Q: What does binary-encounter-Bethe (BEB) theory on Hartree-Fock orbitals with an ωB97M-V threshold give for gaseous AuCl2 (name: gold dichloride) (remark: not checked against measurements)?
A: The total electron-impact ionization cross section at 12 eV is 0.0677 Å² and the total electron-impact ionization cross section at 15 eV is 1.06 Å².

Q: What does binary-encounter-Bethe (BEB) theory on Hartree-Fock orbitals with an ωB97M-V threshold give for gaseous NbCl5(C2H4) (name: pentachloro(ethylene)niobium) (remark: not checked against measurements)?
A: The total electron-impact ionization cross section at 12 eV is 0.194 Å², the total electron-impact ionization cross section at 15 eV is 2.14 Å², the total electron-impact ionization cross section at 20 eV is 7.76 Å², the total electron-impact ionization cross section at 30 eV is 15.5 Å², the total electron-impact ionization cross section at 50 eV is 21.9 Å² and the total electron-impact ionization cross section at 70 eV is 23.2 Å².

Q: What does binary-encounter-Bethe (BEB) theory on Hartree-Fock orbitals with an ωB97M-V threshold give for gaseous LaCl3(NMe3) (name: trichloro(trimethylamine)lanthanum) (remark: not checked against measurements)?
A: The total electron-impact ionization cross section at 12 eV is 0.331 Å², the total electron-impact ionization cross section at 15 eV is 3.27 Å², the total electron-impact ionization cross section at 20 eV is 8.60 Å², the total electron-impact ionization cross section at 30 eV is 16.0 Å², the total electron-impact ionization cross section at 50 eV is 22.5 Å² and the total electron-impact ionization cross section at 70 eV is 23.8 Å².

Q: What does binary-encounter-Bethe (BEB) theory on Hartree-Fock orbitals with an ωB97M-V threshold give for gaseous NbF4(NHtBu) (name: (tert-butylamido)tetrafluoroniobium) (remark: not checked against measurements)?
A: The total electron-impact ionization cross section at 12 eV is 0.203 Å², the total electron-impact ionization cross section at 15 eV is 0.766 Å², the total electron-impact ionization cross section at 20 eV is 3.54 Å², the total electron-impact ionization cross section at 30 eV is 9.56 Å², the total electron-impact ionization cross section at 50 eV is 15.6 Å² and the total electron-impact ionization cross section at 70 eV is 17.7 Å².

Q: What does binary-encounter-Bethe (BEB) theory on G0W0 levels//ωB97X-D3(BJ) give for gaseous GeF(NH2) (name: amidofluorogermanium) (remark: not checked against measurements)?
A: The total electron-impact ionization cross section at 12 eV is 0.323 Å², the total electron-impact ionization cross section at 15 eV is 1.04 Å², the total electron-impact ionization cross section at 20 eV is 2.53 Å², the total electron-impact ionization cross section at 30 eV is 4.75 Å², the total electron-impact ionization cross section at 50 eV is 6.66 Å² and the total electron-impact ionization cross section at 70 eV is 7.15 Å².

Q: What does binary-encounter-Bethe (BEB) theory on G0W0 levels//ωB97X-D3(BJ) give for gaseous GeCl3(NH2) (name: aminotrichlorogermane) (remark: not checked against measurements)?
A: The total electron-impact ionization cross section at 12 eV is 0.0926 Å², the total electron-impact ionization cross section at 15 eV is 1.90 Å², the total electron-impact ionization cross section at 20 eV is 5.68 Å², the total electron-impact ionization cross section at 30 eV is 10.8 Å², the total electron-impact ionization cross section at 50 eV is 14.9 Å² and the total electron-impact ionization cross section at 70 eV is 15.6 Å².

Q: What does binary-encounter-Bethe (BEB) theory on G0W0 levels//ωB97X-D3(BJ) give for gaseous AsH2Cl (name: chloroarsine) (remark: not checked against measurements)?
A: The total electron-impact ionization cross section at 12 eV is 0.313 Å², the total electron-impact ionization cross section at 15 eV is 1.53 Å², the total electron-impact ionization cross section at 20 eV is 3.70 Å², the total electron-impact ionization cross section at 30 eV is 6.44 Å², the total electron-impact ionization cross section at 50 eV is 8.26 Å² and the total electron-impact ionization cross section at 70 eV is 8.37 Å².

Q: What does binary-encounter-Bethe (BEB) theory on G0W0 levels//ωB97X-D3(BJ) give for gaseous [InBr3]2 (name: indium tribromide dimer) (remark: not checked against measurements)?
A: The total electron-impact ionization cross section at 12 eV is 1.15 Å², the total electron-impact ionization cross section at 15 eV is 6.47 Å², the total electron-impact ionization cross section at 20 eV is 14.5 Å², the total electron-impact ionization cross section at 30 eV is 24.0 Å², the total electron-impact ionization cross section at 50 eV is 30.8 Å² and the total electron-impact ionization cross section at 70 eV is 31.6 Å².

Task: estimate the binary-encounter-Bethe (BEB) theory on G0W0 levels//ωB97X-D3(BJ) result for gaseous ZrCl4(thf) (name: tetrachloro(tetrahydrofuran)zirconium) (remark: not checked against measurements).
Answer: total electron-impact ionization cross section at 12 eV 0.380 Å², total electron-impact ionization cross section at 15 eV 4.10 Å², total electron-impact ionization cross section at 20 eV 11.1 Å², total electron-impact ionization cross section at 30 eV 20.8 Å², total electron-impact ionization cross section at 50 eV 28.6 Å² and total electron-impact ionization cross section at 70 eV 30.1 Å²